DFT results

Formula & Symmetry & System & Functional & Substitution energy [eV] \\
\hline
Nb$_{3}$Ir & Pm-3n, no. 223 & substitutional Li on the Ir site (LiIr), 1/8 substitution & r2SCAN+SOC & 3.66 \\
W$_{2}$OF$_{8}$ & C2/m, no. 12 & substitutional Ta on the W site (TaW), 1/6 substitution & LDA & -3.67 \\